Simulation summary

Compound, Symmetry, System, Method, Mean outward shift of the defect site's first shell of neighbours [Å], Largest shift of a host atom [Å]
ZrGeSb, No. 129, "neutral Vac_Zr center, calculated in a cell of 24 atoms", GGA-PBEsol, -0.043, 0.182
PbSnSeTe, No. 160, "neutral Vac_Te center, calculated in a cell of 28 atoms", GGA-PBEsol, -0.149, 0.378
HfO2, P42/nmc, "neutral Hf vacancy, 24-atom cell", GGA-PBE, 0.112, 0.195
Ge3As4, No. 159, "neutral Vac_As center (site 3 of 4), calculated in a cell of 28 atoms", GGA-PBEsol, -0.222, 0.599